DFT results

Compound & Functional & Remark & Eb for penetration through the sheet, from the landing site [eV] \\
\hline
one Mn atom on free-standing single-layer h-BN with a tetravacancy (one N and its three neighbours) having 6 H-terminated rim atoms, one H each & r2SCAN+rVV10 & not checked against measurements & 1.11 \\